Calculated properties

At the r²SCAN ΔSCF on r²SCAN+rVV10 geometries level, a surface Ru atom (bonded to H, 6 Al and 4 Ru, and to C of the adsorbate; 0.1 Å above the adsorbate-free surface's top heavy atom; one of 2 alike) beside intact adsorbed (2,4-dimethylpentadienyl)(ethylcyclopentadienyl)ruthenium on bare RuAl(110) surface (coverage 1.00 per nm²) (remark: its lab check passed, but had no case like this; partly dissociated, with a bond stretched by over 18%) shows a Ru 3d5/2 binding energy shift relative to the substrate peak of 0.12 eV, a Ru 3d5/2 core-level shift excluding final-state screening, relative to the same line of the substrate of 0.16 eV and a ΔBE_final(Ru 3d5/2) vs. substrate peak of -0.04 eV.